Calculated properties

| Formula | Case | Theory | Remark | Result |
|---|---|---|---|---|
| amorphous indium gallium zinc oxide with an atomic ratio of In:Ga:Zn = 5:1:6 | 10 non-hydroxyl O atoms (those within 4 Å of the defect) at interstitial H (charge +1; as a hydroxyl; nearest metals Zn at 2.5 Å, Zn at 2.6 Å, In at 2.6 Å, In at 2.6 Å and In at 2.8 Å) | DFT-r2SCAN | not checked against measurements; a learned potential made the glass; without the cell's charged background, about 0.2 eV higher per unit of positive charge | mean initial-state O 1s binding-energy shift (relative to the same atoms without the defect) 0.04 eV |
| In2O3 in the amorphous state | 13 non-hydroxyl O atoms (those within 4 Å of the defect) at interstitial H (charge -1; as a hydroxyl; nearest metals In at 2.7 Å, In at 2.9 Å, In at 2.9 Å, In at 3.0 Å and In at 3.2 Å) | DFT-r2SCAN | not checked against measurements; a learned potential made the glass; the structure isn't a minimum in HSE06; it may ionize in a larger cell; metals trap two of the electrons, and in HSE06 such forms are almost never as stable as charge +1; includes a lasting rearrangement of the glass; without the cell's charged background, about 0.2 eV higher per unit of positive charge | mean initial-state O 1s binding-energy shift (relative to the same atoms without the defect) -0.13 eV |
| amorphous InGaZnO4 (cooled at 270 K/ps) | 14 O atoms (those within 4 Å of the defect) at an O vacancy (charge +2; the missing O was bonded to 3 In; nearest metals In at 2.3 Å, In at 2.5 Å, In at 2.7 Å, In at 3.2 Å and Ga at 3.5 Å) | DFT-r2SCAN | not checked against measurements; a learned potential made the glass; without the cell's charged background, about 0.2 eV higher per unit of positive charge | mean initial-state O 1s binding-energy shift (relative to the same atoms without the defect) -0.10 eV |
| amorphous In-Ga-Zn oxide (In:Ga:Zn = 1:3:6) | 11 O atoms (those within 4 Å of the defect) at interstitial H (charge -1; as H on metal; nearest metals Zn at 1.6 Å, Zn at 1.7 Å, Zn at 2.7 Å, Zn at 3.0 Å and Zn at 3.0 Å) | DFT-r2SCAN | not checked against measurements; a learned potential made the glass; usually not the lowest form at this charge; without the cell's charged background, about 0.2 eV higher per unit of positive charge | mean initial-state O 1s binding-energy shift (relative to the same atoms without the defect) -0.19 eV |
| amorphous Ga-Zn oxide (Ga:Zn = 1:1) | 12 O atoms (those within 4 Å of the defect) at interstitial H (charge -1; as H on metal; nearest metals Zn at 1.7 Å, Zn at 1.9 Å, Ga at 2.4 Å, Ga at 3.2 Å and Zn at 3.3 Å) | DFT-r2SCAN | not checked against measurements; a learned potential made the glass; usually not the lowest form at this charge; without the cell's charged background, about 0.2 eV higher per unit of positive charge | mean initial-state O 1s binding-energy shift (relative to the same atoms without the defect) -0.07 eV |
| a-In-Zn-O (cation ratio In:Zn = 1:1) | 11 O atoms (those within 4 Å of the defect) at an O vacancy holding one H (charge +1; as H on metal; the missing O was bonded to 2 In and 1 Zn; nearest metals Zn at 1.9 Å, In at 1.9 Å, In at 2.1 Å, Zn at 3.4 Å and Zn at 3.5 Å) | DFT-r2SCAN | not checked against measurements; a learned potential made the glass; without the cell's charged background, about 0.2 eV higher per unit of positive charge | mean initial-state O 1s binding-energy shift (relative to the same atoms without the defect) 0.19 eV |
| amorphous indium gallium zinc oxide with an atomic ratio of In:Ga:Zn = 2:1:1 | 11 O atoms (those within 4 Å of the defect) at an O vacancy (charge +2; the missing O was bonded to 3 In; nearest metals In at 2.2 Å, In at 2.5 Å, Ga at 2.7 Å, Zn at 2.7 Å and Zn at 2.8 Å) | DFT-r2SCAN | not checked against measurements; a learned potential made the glass; includes a lasting rearrangement of the glass; without the cell's charged background, about 0.2 eV higher per unit of positive charge | mean initial-state O 1s binding-energy shift (relative to the same atoms without the defect) 0.30 eV |
| Al-doped HfO2/SiO2/Si(001) | model's 6 O atoms bonded to two Hf and one Al in the amorphous HfO2 in a stack | PBEsol on HSE06 geometries | atoms' shifts narrowly missed their lab check; one small model of the interface; includes this model's interface dipole | mean initial-state O 1s binding-energy shift (relative to the mean line inside the amorphous SiO2 on the channel's upper face) 0.43 eV; lowest initial-state O 1s binding-energy shift (relative to the mean line inside the amorphous SiO2 on the channel's upper face) 0.19 eV; highest initial-state O 1s binding-energy shift (relative to the mean line inside the amorphous SiO2 on the channel's upper face) 0.83 eV |
| a-In-Ga-O (cation ratio In:Ga = 1:2) | 17 O atoms (those within 4 Å of the defect) at an O vacancy holding two H (charge 0; as two H on metals; the missing O was bonded to 1 In and 2 Ga; nearest metals Ga at 1.9 Å, In at 2.4 Å, In at 3.1 Å, Ga at 3.3 Å and Ga at 3.4 Å) | DFT-r2SCAN | not checked against measurements; a learned potential made the glass; includes a lasting rearrangement of the glass | mean initial-state O 1s binding-energy shift (relative to the same atoms without the defect) -0.10 eV |
| amorphous indium gallium zinc oxide with an atomic ratio of In:Ga:Zn = 2:1:3 | 10 O atoms (those within 4 Å of the defect) at an O vacancy (charge +2; the missing O was bonded to 2 In, 1 Ga and 1 Zn; nearest metals In at 2.4 Å, In at 2.5 Å, Zn at 2.6 Å, Ga at 2.8 Å and Zn at 2.9 Å) | DFT-r2SCAN | not checked against measurements; a learned potential made the glass; without the cell's charged background, about 0.2 eV higher per unit of positive charge | mean initial-state O 1s binding-energy shift (relative to the same atoms without the defect) 0.26 eV |
| amorphous indium gallium zinc oxide with an atomic ratio of In:Ga:Zn = 3:1:2 | 14 non-hydroxyl O atoms (those within 4 Å of the defect) at interstitial H (charge +1; as a hydroxyl; nearest metals Ga at 2.7 Å, In at 2.8 Å, In at 2.8 Å, In at 2.8 Å and Zn at 2.9 Å) | DFT-r2SCAN | not checked against measurements; a learned potential made the glass; includes a lasting rearrangement of the glass; without the cell's charged background, about 0.2 eV higher per unit of positive charge | mean initial-state O 1s binding-energy shift (relative to the same atoms without the defect) -0.05 eV |
| a-In-Zn-O (cation ratio In:Zn = 2:1) | 14 O atoms (those within 4 Å of the defect) at an O vacancy holding one H (charge +1; as H on metal; the missing O was bonded to 2 In and 2 Zn; nearest metals In at 2.1 Å, Zn at 2.2 Å, Zn at 2.6 Å, In at 2.6 Å and Zn at 3.3 Å) | DFT-r2SCAN | not checked against measurements; a learned potential made the glass; without the cell's charged background, about 0.2 eV higher per unit of positive charge | mean initial-state O 1s binding-energy shift (relative to the same atoms without the defect) 0.10 eV |
| amorphous indium gallium zinc oxide with an atomic ratio of In:Ga:Zn = 2:2:1 | 98 O atoms, defect-free, quenched sample 5 | DFT-r2SCAN | not checked against measurements; a learned potential made the glass | mean initial-state O 1s binding-energy shift (of the 3 bonded to 2 In and 2 Zn, relative to the mean of all) -0.07 eV; mean initial-state O 1s binding-energy shift (of the 3 bonded to 3 In, relative to the mean of all) -0.32 eV; mean initial-state O 1s binding-energy shift (of the 6 bonded to 3 In and 1 Ga, relative to the mean of all) 0.02 eV; mean initial-state O 1s binding-energy shift (of the 4 bonded to 3 In and 1 Zn, relative to the mean of all) 0.14 eV; mean initial-state O 1s binding-energy shift (of the 14 bonded to 1 In and 2 Ga, relative to the mean of all) 0.07 eV; mean initial-state O 1s binding-energy shift (of the 5 bonded to 1 In, 2 Ga and 1 Zn, relative to the mean of all) 0.33 eV |
| a-In-Ga-O (cation ratio In:Ga = 3:1) | 10 non-hydroxyl O atoms (those within 4 Å of the defect) at interstitial H (charge -1; as a hydroxyl; nearest metals Ga at 2.5 Å, In at 2.6 Å, In at 2.9 Å, Ga at 3.0 Å and In at 3.1 Å) | DFT-r2SCAN | not checked against measurements; a learned potential made the glass; metals trap two of the electrons, and in HSE06 such forms are almost never as stable as charge +1; without the cell's charged background, about 0.2 eV higher per unit of positive charge | mean initial-state O 1s binding-energy shift (relative to the same atoms without the defect) 0.00 eV |
| amorphous indium gallium zinc oxide with an atomic ratio of In:Ga:Zn = 3:1:1 | 12 O atoms (those within 4 Å of the defect) at an O vacancy (charge 0; the missing O was bonded to 2 In, 1 Ga and 1 Zn; nearest metals In at 1.4 Å, Ga at 1.7 Å, Zn at 2.5 Å, In at 2.5 Å and In at 3.7 Å) | DFT-r2SCAN | not checked against measurements; a learned potential made the glass | mean initial-state O 1s binding-energy shift (relative to the same atoms without the defect) 0.10 eV |
| amorphous In-Ga-Zn oxide (In:Ga:Zn = 2:3:1) | 102 O atoms, defect-free, quenched sample 2 | DFT-r2SCAN | not checked against measurements; a learned potential made the glass | mean initial-state O 1s binding-energy shift (of the 5 bonded to 3 In and 1 Ga, relative to the mean of all) 0.41 eV; mean initial-state O 1s binding-energy shift (of the 3 bonded to 4 In, relative to the mean of all) -0.21 eV; mean initial-state O 1s binding-energy shift (of the 25 bonded to 1 In and 2 Ga, relative to the mean of all) -0.03 eV; mean initial-state O 1s binding-energy shift (of the 5 bonded to 1 In, 2 Ga and 1 Zn, relative to the mean of all) 0.29 eV; mean initial-state O 1s binding-energy shift (of the 8 bonded to 1 In, 1 Ga and 1 Zn, relative to the mean of all) -0.10 eV; mean initial-state O 1s binding-energy shift (of the 5 bonded to 1 In, 1 Ga and 2 Zn, relative to the mean of all) 0.09 eV |
| amorphous indium gallium zinc oxide with an atomic ratio of In:Ga:Zn = 4:1:1 | 10 non-hydroxyl O atoms (those within 4 Å of the defect) at interstitial H (charge -1; as a hydroxyl; nearest metals In at 2.4 Å, In at 2.4 Å, In at 2.5 Å, In at 2.9 Å and Ga at 3.0 Å) | DFT-r2SCAN | not checked against measurements; a learned potential made the glass; metals trap two of the electrons, and in HSE06 such forms are almost never as stable as charge +1; includes a lasting rearrangement of the glass; without the cell's charged background, about 0.2 eV higher per unit of positive charge | mean initial-state O 1s binding-energy shift (relative to the same atoms without the defect) -0.14 eV |
| amorphous In-Ga-Zn oxide (In:Ga:Zn = 10:1:1) | 11 O atoms (those within 4 Å of the defect) at an O vacancy (charge +2; the missing O was bonded to 3 In; nearest metals In at 2.1 Å, In at 2.3 Å, In at 2.5 Å, In at 2.9 Å and In at 3.4 Å) | DFT-r2SCAN | not checked against measurements; a learned potential made the glass; without the cell's charged background, about 0.2 eV higher per unit of positive charge | mean initial-state O 1s binding-energy shift (relative to the same atoms without the defect) 0.16 eV |
| amorphous indium gallium zinc oxide with an atomic ratio of In:Ga:Zn = 1:1:4 | 12 O atoms (those within 4 Å of the defect) at an O vacancy (charge +2; the missing O was bonded to 1 In and 3 Zn; nearest metals Zn at 2.0 Å, Zn at 2.3 Å, In at 2.4 Å, Zn at 2.6 Å and Zn at 3.3 Å) | DFT-r2SCAN | not checked against measurements; a learned potential made the glass; without the cell's charged background, about 0.2 eV higher per unit of positive charge | mean initial-state O 1s binding-energy shift (relative to the same atoms without the defect) 0.31 eV |
| Ga2O3 in the amorphous state | 14 non-hydroxyl O atoms (those within 4 Å of the defect) at interstitial H (charge -1; as a hydroxyl; nearest metals Ga at 2.2 Å, Ga at 2.7 Å, Ga at 3.0 Å, Ga at 3.2 Å and Ga at 3.3 Å) | DFT-r2SCAN | not checked against measurements; a learned potential made the glass; metals trap two of the electrons, and in HSE06 such forms are almost never as stable as charge +1; includes a lasting rearrangement of the glass; without the cell's charged background, about 0.2 eV higher per unit of positive charge | mean initial-state O 1s binding-energy shift (relative to the same atoms without the defect) -0.22 eV |
| a-In-Zn-O (cation ratio In:Zn = 1:2) | 11 non-hydroxyl O atoms (those within 4 Å of the defect) at interstitial H (charge -1; as a hydroxyl; nearest metals Zn at 2.5 Å, Zn at 2.5 Å, In at 2.5 Å, Zn at 2.6 Å and Zn at 2.8 Å) | DFT-r2SCAN | not checked against measurements; a learned potential made the glass; metals trap two of the electrons, and in HSE06 such forms are almost never as stable as charge +1; without the cell's charged background, about 0.2 eV higher per unit of positive charge | mean initial-state O 1s binding-energy shift (relative to the same atoms without the defect) 0.00 eV |
| amorphous indium gallium zinc oxide with an atomic ratio of In:Ga:Zn = 1:1:2 | 10 non-hydroxyl O atoms (those within 4 Å of the defect) at interstitial H (charge +1; as a hydroxyl; nearest metals In at 2.5 Å, Zn at 2.5 Å, In at 2.7 Å, In at 2.7 Å and Zn at 2.7 Å) | DFT-r2SCAN | not checked against measurements; a learned potential made the glass; without the cell's charged background, about 0.2 eV higher per unit of positive charge | mean initial-state O 1s binding-energy shift (relative to the same atoms without the defect) 0.15 eV |
| amorphous In-Ga-Zn oxide (In:Ga:Zn = 1:3:2) | 16 O atoms (those within 4 Å of the defect) at an O vacancy holding one H (charge -1; as H on metal; the missing O was bonded to 2 Ga and 1 Zn; nearest metals Zn at 1.2 Å, Ga at 1.8 Å, Ga at 2.2 Å, Zn at 3.1 Å and Zn at 3.6 Å) | DFT-r2SCAN | not checked against measurements; a learned potential made the glass; metals trap two of the electrons, and in HSE06 such forms are almost never as stable as charge +1; includes a lasting rearrangement of the glass; without the cell's charged background, about 0.2 eV higher per unit of positive charge | mean initial-state O 1s binding-energy shift (relative to the same atoms without the defect) 0.03 eV |